Computed values

When a parallel-stacked WSi₂N₄ bilayer at the 50% point between AbBcBbA BcCaCcB and AbBcBbA CaAbAaC (P = 2 GPa along the layer normal, ABC notation starting at the bottom, uppercase for anion sites) is calculated with optB86b-vdW (remark: not checked against measurements), the energy (enthalpy) relative to AbBcBbA BcCaCcB stacking is 19.03 meV per unit cell and the interlayer spacing between the facing atomic planes is 2.902 Å.

When a parallel bilayer of MoSi2N4 with its upper layer shifted 5/12 of the cell's long diagonal from AbBcBbA AbBcBbA stacking (under a vertical pressure of 2 GPa, sites lettered from the bottom, anions in capitals, AbBcBbA BcCaCcB is at 1/3) is calculated with r2SCAN+rVV10 (remark: not checked against measurements), the energy (enthalpy) relative to AbBcBbA BcCaCcB stacking is 10.61 meV per unit cell, the interlayer spacing between the facing atomic planes is 2.874 Å and the electrostatic potential step (vacuum above minus below) is 128.8 mV.